β-Si3N4, Cd incorporated on the Si sublattice (Cd_Si), defect charge -2, conc. 1E20 cm-3, w/o free-carrier scattering, directional avg.
functional: PBEsol (partly with r2SCAN force constants) + T-matrix and Boltzmann transport
remark: the same calculation in r2SCAN missed its lab check on dopants that give free carriers; the defect's scattering is probably a little low; this method makes the pure crystal's conductivity far too high
excess thermal resistivity at room temperature: 16 m K/kW